Computed values

At the RPBE//r2SCAN+rVV10 level, the reaction C4H9* + H2O → C4H10 + OH* at a full inhibitor layer of butanethiol (bound by BuSH → C4H9* + S* + ½ H2; 2.7 per nm²) on W(110) (clean surface) (1.48 nm² surface unit cell) (remark: r2SCAN+rVV10 missed its lab check on layers' densities and losses) shows a saddle-point energy relative to the isolated reactants of 0.83 eV, a reaction energy from the separated reactants to the adsorbed products of -0.85 eV, a reaction energy from the separated reactants to the separated products of -1.36 eV, an overall reaction energy, separated reactants to separated products (annealed surface) of -1.50 eV and a desorption energy of the gaseous by-product of -0.51 eV.
According to ωB97M-V//r2SCAN+rVV10, the reaction [C2H3O2]* + WF6 → F* + [C2H3O2]WF5* at a full inhibitor layer of acetic acid (bound by AcOH + OH* → C2H3O2* + H2O; 5.4 per nm²), less one molecule per cell, on amorphous Al2O3 with 7.2×10¹⁴ OH/cm² (1.11 nm² surface unit cell) (remark: not checked against measurements; one patch of a glass that a learned potential made; the reference layer relaxed to a lower form; the slab has a lower form) has a saddle-point energy relative to the isolated reactants of 0.12 eV, a reaction barrier from the adsorbed state of 0.69 eV and a reaction energy from the separated reactants to the adsorbed products of -0.06 eV.
According to optB88-vdW//r2SCAN+rVV10, the reaction HfCp(NMe2)3 → C11H22HfN3* + H* (by C-H scission; HfCp(NMe2)3 = (cyclopentadienyl)tris(dimethylamido)hafnium) at a full inhibitor layer of methanesulfonic acid (bound by MeSO3H → CH3SO3* + ½ H2; 5.4 per nm²) on Cu(111) (clean surface) (1.48 nm² surface unit cell) (remark: not checked against measurements; a spectator ligand has slipped on or left its metal; an unconfirmed saddle; the inhibitors move aside, over an unknown barrier; the reference layer relaxed to a lower form) has a saddle-point energy relative to the isolated reactants of 0.93 eV, a reaction barrier from the adsorbed state of 1.87 eV and a shift of the transition-state energy by the inhibitor, inhibited less uninhibited surface, each at its best site of 1.47 eV.
At the rev-vdW-DF2 on r2SCAN+rVV10 geometries level, the reaction Si-O + H2 → Si-H + H-O of one molecule with one Si-O bond in amorphous SiOC (9 at.% C, no H, modeled as Si42C10O64) (minimum from a search over such bonds) (remark: barely checked against measurements; the glass is a bond-switching model; probably about 0.2 eV too low, to judge by coupled cluster on molecules) shows a TS energy (relative to the isolated molecule and bare glass) of 1.49 eV.
At the r2SCAN+rVV10 level, the reaction [C7H17NO2Si]H* + MoO2Cl2 → [C7H17NO2Si]MoO2Cl* + HCl at a full inhibitor layer of (3-aminopropyl)triethoxysilane (bound by APTES + H* → SiC7H18NO2* + C2H6O; 1.4 per nm²), less one molecule per cell, on amorphous SiO2 with 4.1×10¹⁴ OH/cm² (1.45 nm² surface unit cell) (remark: not checked against measurements; one patch of a glass that a learned potential made; the slab has a lower form) shows a saddle-point energy relative to the isolated reactants of 0.09 eV, a reaction barrier from the adsorbed state of 1.32 eV, a reaction energy from the separated reactants to the adsorbed products of -0.01 eV and a reaction energy from the separated reactants to the separated products of 0.28 eV.
At the HSE06-D3(BJ)//r2SCAN+rVV10 level, the reaction O-H* + MoO2Cl2 → O-MoO2Cl* + HCl at a full inhibitor layer of bis(dimethylamino)dimethylsilane (bound by SiMe2(NMe2)2 + H* → SiC4H12N* + C2H7N; 2.0 per nm²), less one molecule per cell, on β-Si3N4(0001) with 6.0 OH and 6.0 NH per nm² (1.50 nm² cell) (remark: not checked against measurements; the slab has a lower form) shows a saddle-point energy relative to the isolated reactants of -0.01 eV, a reaction barrier from the adsorbed state of 1.02 eV, a reaction energy from the separated reactants to the adsorbed products of -0.78 eV and a reaction energy from the separated reactants to the separated products of -0.26 eV.
At the r2SCAN+rVV10 level, the reaction O-H* + HfCl4 → O-HfCl3* + HCl at a full inhibitor layer of butylphosphonic acid (bound by BuPO3H2 + OH* → PC4H10O3* + H2O; 3.3 per nm²) on amorphous HfO2 with 6.7×10¹⁴ OH/cm² (1.19 nm² surface unit cell) (remark: not checked against measurements; one patch of a glass that a learned potential made; the top may be a constrained point on the way into the layer) shows a saddle-point energy relative to the isolated reactants of -0.32 eV, a reaction barrier from the adsorbed state of 0.98 eV and a shift of the transition-state energy by the inhibitor, inhibited less uninhibited surface, each at its best site of 1.32 eV.
According to rev-vdW-DF2//r2SCAN+rVV10, the reaction [C4H10N]* + MoO2Cl2 → Cl* + [C4H10N]MoO2Cl* at a full inhibitor layer of butylamine (bound by BuNH2 → C4H10N* + ½ H2; 5.9 per nm²), less one molecule per cell, on Mo(110) (clean surface) (1.54 nm² surface unit cell) (remark: not checked against measurements; the top may be a constrained point on the way into the layer) has a saddle-point energy relative to the isolated reactants of 0.15 eV.
At the r2SCAN+rVV10 level, the reaction Ru(EtCp)(NC4H4) → Ru(EtCp)* + NC4H4* (Ru(EtCp)(NC4H4) = (ethylcyclopentadienyl)(pyrrolyl)ruthenium) at a full inhibitor layer of bis(dimethylamino)dimethylsilane (bound by SiMe2(NMe2)2 → SiC6H17N2* + ½ H2; 1.9 per nm²) on Ru(0001) (clean surface) (1.57 nm² surface unit cell) (remark: not checked against measurements; the inhibitors move aside, over an unknown barrier; the top may be a constrained point on the way into the layer) shows a saddle-point energy relative to the isolated reactants of 0.97 eV and a shift of the transition-state energy by the inhibitor, inhibited less uninhibited surface, each at its best site of 4.57 eV.
According to PBE0-D3(BJ) on r2SCAN+rVV10 geometries, the reaction Mg-O + H2O → Mg-OH + H-O of one molecule with one Mg-O bond in CaMgSi2O6 in the amorphous state (average of 3 typical bonds) (remark: barely checked against measurements; a learned potential made the glass; probably about 0.2 eV too low, to judge by coupled cluster on molecules; the search is unsure in glasses with a metal; at some sites the attacked bond doesn't fully break) has a TS energy (relative to the isolated molecule and bare glass) of 0.85 eV.
At the r2SCAN+rVV10 level, the reaction Mo(cht)(CO)3 → Mo(cht)(CO)2* + CO* (Mo(cht)(CO)3 = tricarbonyl(cycloheptatriene)molybdenum) at a full inhibitor layer of butylphosphonic acid (bound by BuPO3H2 → PC4H10O3* + ½ H2; 5.6 per nm²), less one molecule per cell, on clean (100)-oriented TiN surface (1.78 nm² surface unit cell) (remark: not checked against measurements; a surface atom is drawn up, over an unknown barrier; from a constrained structure, not a true saddle) shows a saddle-point energy relative to the isolated reactants of 7.68 eV and a shift of the transition-state energy by the inhibitor, inhibited less uninhibited surface, each at its best site of 8.74 eV.
At the r2SCAN on r2SCAN+rVV10 geometries level, the reaction Si-H + H2O → Si-OH + H2 of one molecule with one Si-H bond in silicon (amorphous, hydrogenated, 10 at.% H, cell formula H12Si108) (at one 1.5 Å bond picked for a low product, with the attacked Si bonded to 1 H and 3 Si, and the leaving H to 1 Si) (remark: barely checked against measurements; a learned potential made the glass; some cells of the glass have a lower form; probably about 0.2 eV too low, to judge by coupled cluster on molecules) shows a TS energy (relative to the isolated molecule and bare glass) of 1.43 eV.
At the HSE06-D3(BJ)//r2SCAN+rVV10 level, the reaction O-H* + MoO2Cl2 → O-MoO2Cl* + HCl at a full inhibitor layer of butanethiol (bound by BuSH + OH* → C4H9S* + H2O; 2.7 per nm²) on amorphous TiO2 with 4.1×10¹⁴ OH/cm² (1.46 nm² surface unit cell) (remark: not checked against measurements; an unconfirmed saddle; one patch of a glass that a learned potential made) shows a saddle-point energy relative to the isolated reactants of -0.79 eV, a reaction barrier from the adsorbed state of 0.69 eV and a shift of the transition-state energy by the inhibitor, inhibited less uninhibited surface, each at its best site of 0.27 eV.
According to r2SCAN on r2SCAN+rVV10 geometries, the reaction Si-H + HF → Si-F + H2 of one molecule with one Si-H bond in hydrogenated amorphous silicon carbon nitride (SiCN:H) with 21 at.% H (model composition Si46N32C26H28) (at one 1.47 Å Si–H bond selected for a low transition-state energy, attacked Si coordinated by 1 H, 2 N and 1 C, leaving H by 1 Si) (remark: barely checked against measurements; the glass is a bond-switching model; other bonds change too; this glass's gap and easiest reactions may be those of defects; probably about 0.2 eV too low, to judge by coupled cluster on molecules; the highest of 3 saddles; the H passes by way of another atom; a higher saddle may lie on the way) has a TS energy (relative to the isolated molecule and bare glass) of 0.64 eV and a ΔE‡ relative to the molecule's lowest minimum beside the bond of 0.65 eV.
At the PBE0-D3(BJ) on r2SCAN+rVV10 geometries level, the reaction Si-O + NH3 → Si-NH2 + H-O of one molecule with one Si-O bond in amorphous organosilicate dielectric (SiCOH) averaging 0.67 methyl groups per silicon atom (simulated as Si27C18O45H54) (average of 3 typical bonds) (remark: barely checked against measurements; the glass is a bond-switching model; probably about 0.2 eV too low, to judge by coupled cluster on molecules) shows a TS energy (relative to the isolated molecule and bare glass) of 1.71 eV and a ΔE‡ relative to the molecule's lowest minimum beside the bond of 1.94 eV.
At the rev-vdW-DF2 on r2SCAN+rVV10 geometries level, the reaction Si-Si + H2O → Si-OH + H-Si of one molecule with one Si-Si bond in silicon-rich amorphous SiN:H containing 13 at.% hydrogen (modeled as Si52N56H16) (attack at Si bearing 3 N and 1 Si, leaving Si bearing 3 N and 1 Si at 96°, 109° and 122° to the reacting bond, one 2.26 Å bond chosen for low transition-state energy) (remark: barely checked against measurements; the glass is a bond-switching model; probably about 0.2 eV too low, to judge by coupled cluster on molecules; the highest of 2 saddles) shows a TS energy (relative to the isolated molecule and bare glass) of 0.83 eV and a ΔE‡ relative to the molecule's lowest minimum beside the bond of 1.36 eV.
At the r2SCAN+rVV10 level, the reaction MoCl5 → MoCl5* (between the inhibitors) at a full inhibitor layer of acetic acid (bound by AcOH + OH* → C2H3O2* + H2O; 5.7 per nm²), less one molecule per cell, on native oxide of Co metal (wurtzite CoO(0001) model, 5.7 bridging OH groups per nm²) (1.40 nm² surface unit cell) (remark: not checked against measurements; its electronic state is in doubt; the top may be a constrained point on the way into the layer) shows a saddle-point energy relative to the isolated reactants of -1.14 eV and a reaction barrier from the adsorbed state of 0.34 eV.
According to r2SCAN+rVV10, the reaction O-[C5H13O2Si]* + Ru(EtCp)2 → O-Ru(EtCp)* + [C5H13O2Si]EtCp (Ru(EtCp)2 = bis(ethylcyclopentadienyl)ruthenium) at a full inhibitor layer of trimethoxy(propyl)silane (bound by Si(nPr)(OMe)3 + H* → SiC5H13O2* + CH4O; 1.6 per nm²) on amorphous Ta2O5 with 4.7×10¹⁴ OH/cm² (1.27 nm² surface unit cell) (remark: not checked against measurements; a higher saddle may lie on the way; from a constrained structure, not a true saddle; one patch of a glass that a learned potential made; the products lie above the transition state; the slab has a lower form) has a saddle-point energy relative to the isolated reactants of 3.45 eV.
At the r2SCAN on r2SCAN+rVV10 geometries level, the reaction Si-O + HCl → Si-Cl + H-O of one molecule with one Si-O bond in Si22C22O33H66 model of organosilicate glass (SiCOH) with a methyl-to-silicon ratio of 1 (a single typical 1.61 Å bond between the attacked Si (bound to 3 O, 1 C) and the leaving O (bound to 2 Si, bond angle 149°)) (remark: barely checked against measurements; the glass is a bond-switching model; probably about 0.2 eV too low, to judge by coupled cluster on molecules) shows a TS energy (relative to the isolated molecule and bare glass) of 1.54 eV and a ΔE‡ relative to the molecule's lowest minimum beside the bond of 1.82 eV.